DFT results

With r2SCAN+rVV10, we obtain for barium orthostannate (001) deposited on germanium(100) a shortest distance across of 2.06 Å and an interface dipole of -3.99 eV. With r2SCAN+rVV10, we obtain for diplatinum silicide (101) deposited on tellurium dioxide (100) a shortest distance across of 2.21 Å and an interface dipole of 0.677 eV. With r2SCAN+rVV10, we obtain for P21/m Bi2In4S9(001) on Cmcm La3TaO7(001) a shortest distance across of 2.26 Å. Calculations on Pm-3n V3Sn(110) on P21/m TiS3(001) with r2SCAN+rVV10 yield a shortest distance across of 2.15 Å and an interface dipole of -1.06 eV. With r2SCAN+rVV10, we obtain for cadmium tin phosphide (100) deposited on cubic carbon(100) a shortest distance across of 1.87 Å. Calculations on PdCu3(111) deposited on Ba3As2O8(0001) with r2SCAN+rVV10 yield a shortest distance across of 2.49 Å and an interface dipole of 2.25 eV. With r2SCAN+rVV10, we obtain for neodymium monoselenide (100) deposited on zinc indium selenide (100) a shortest distance across of 2.93 Å and an interface dipole of -2.14 eV. With r2SCAN+rVV10, we obtain for aluminum(110) deposited on silver pertechnetate (112) a shortest distance across of 1.74 Å and an interface dipole of -1.40 eV. Calculations on P63/mmc Ru(10-10) on P21/c La2Si2O7(001) with r2SCAN+rVV10 yield a shortest distance across of 2.06 Å and an interface dipole of 0.846 eV. With r2SCAN+rVV10, we obtain for palladium(110) deposited on trigonal silicon nitride (10-10) a shortest distance across of 2.04 Å and an interface dipole of -1.55 eV. Calculations on rhenium(0001) deposited on ditellurium pentoxide (001) with r2SCAN+rVV10 yield a shortest distance across of 1.98 Å and an interface dipole of -0.466 eV. With r2SCAN+rVV10, we obtain for titanium(0001) deposited on gallium fluoride (10-11) a shortest distance across of 2.01 Å and an interface dipole of -0.919 eV. Calculations on P63/mmc Mg(0001) on I4/mmm Ba2HfS4(001) with r2SCAN+rVV10 yield a shortest distance across of 2.52 Å and an interface dipole of 0.949 eV. Calculations on ScPt3(111) deposited on magnesium stannide (111) with r2SCAN+rVV10 yield a shortest distance across of 2.62 Å and an interface dipole of 1.81 eV. Calculations on I4/mmm Hf3Te2(001) on R-3m LaCuO2(01-12) with r2SCAN+rVV10 yield a shortest distance across of 3.43 Å and an interface dipole of 0.171 eV. Calculations on barium orthostannate (001) deposited on cubic carbon(100) with r2SCAN+rVV10 yield a shortest distance across of 2.99 Å. Calculations on divanadium carbide (010) deposited on germanium selenide (100) with r2SCAN+rVV10 yield a shortest distance across of 1.98 Å and an interface dipole of -0.448 eV. Calculations on PdP2O6(010) deposited on cubic cadmium sulfide (100) with r2SCAN+rVV10 yield a shortest distance across of 2.32 Å. With r2SCAN+rVV10, we obtain for SrAg5(10-10) deposited on indium phosphide (100) a shortest distance across of 2.53 Å and an interface dipole of -0.829 eV. With r2SCAN+rVV10, we obtain for antimony(0001) deposited on Cd2GeAs4(100) a shortest distance across of 2.66 Å and an interface dipole of -0.684 eV. Calculations on Fd-3m YRh2(110) on P2/c InTaO4(010), fit 2 with r2SCAN+rVV10 yield a shortest distance across of 2.21 Å and an interface dipole of -0.284 eV. Calculations on Fm-3m BaTe(100) on P3221 SiO2(10-11), fit 2 with r2SCAN+rVV10 yield a shortest distance across of 2.36 Å. With r2SCAN+rVV10, we obtain for germanium nitride (10-10) deposited on cuprous oxide (110) a shortest distance across of 1.81 Å. Calculations on nickel monoboride (010) deposited on dysprosium oxide (110) with r2SCAN+rVV10 yield a shortest distance across of 1.93 Å and an interface dipole of 1.92 eV.